C40 niobium disilicide [P6_222], Sc at infinite dilution; DFT-r2SCAN; heat of solution of Sc on Nb's site -0.98 eV; heat of solution of Sc on Nb's site at saturation 0.76 eV; change of volume by one atom of Sc on Nb's site 4.0 Å³; binding energy of Sc on Nb's site with a vacancy 0.18 eV